First-principles data

Formula & Space group & measured & Functional & Modulus of rigidity (G) [GPa] & Elastic modulus [GPa] \\
\hline
Tl$_2$GeS$_4$ & P2$_1$/c, No. 14 & - & r2SCAN+rVV10 & 9 & 23 \\
LaB$_2$C$_2$ & P4/mbm, No. 127 & - & r²SCAN & 120 & 292 \\
NiCs$_2$O$_4$ & Pnma, No. 62 & - & r2SCAN+U & 12 & 32 \\
Au$_4$Pd$_2$Sr & I4/mmm, No. 139 & - & r²SCAN & 34 & 92 \\
LaB$_{12}$ & Fm$\bar{3}$m, No. 225 & - & r²SCAN & 108 & 264 \\
LiYSnTe3 & Imm2 & - & r2SCAN+rVV10 & 24 & 59 \\
Po$_2$Te$_3$ & P3$_1$21, No. 152 & - & PBEsol & 22 & 56 \\
Zn$_4$BaSe$_5$ & P$\bar{4}$m2, No. 115 & - & r2SCAN+rVV10 & 29 & 75 \\
Sn$_3$Ca$_2$O$_8$ & C2/m, No. 12 & - & r²SCAN & 51 & 135 \\
Al$_4$CuTiScSi & Pmm2, No. 25 & - & r²SCAN & 77.3 & 188 \\
Ag & Cmcm, No. 63 & Ag (Fm-3m): shear modulus 30.3 GPa (293 K, isotropic aggregate); Ag (fcc, Fm-3m): Young's modulus 75 GPa & r²SCAN & 23 & 65 \\
V$_2$O$_5$ & Cmm2, No. 35 & - & r2SCAN+U+rVV10 & 45 & 116 \\